r²SCAN predicts that CuZnBS3 in Cc has a net magnetic moment of 0.00 μB/atom.